Calculated properties

According to rev-vdW-DF2, the band of the umbrella of CH3 bonded to N (4 modes per cell) at the reacting site after the step O-H* + HfCp(NMe2)3 → O-Hf(C5H5)(NMe2)2* + HNMe2 on α-cristobalite SiO2(101) with 4.9 single silanols per nm² (1.6 nm² cell) (remark: such values missed their lab check in r2SCAN+rVV10; the product may have lower forms) has a harmonic wavenumber (intensity-weighted mean) of 1404 cm-1.